First-principles data

| formula | space group | theory | bulk modulus [GPa] |
|---|---|---|---|
| Mn2FeNi | P4mm | MEAM (force field) | 153 |
| Si2SnGe | Pmm2 | DFT (r2SCAN) | 73 |